Computed values

F at the C position (F<sub>C</sub>) in 4H-carborundum (4H polytype, hexagonal (h) C site, neutral, 1 unpaired electron, F relaxed off the site) was studied in DFT (r2SCAN) (remark: rough, as a distortion around the defect is nearly unstable), where its on-site IFC of F (softest axis) equals 2.3 eV/Å², its middle eigenvalue of the on-site force-constant matrix of F equals 6.5 eV/Å² and its maximum principal value of the onsite force-constant tensor Φ<sub>ii</sub> of the fluorine atom equals 19.7 eV/Å².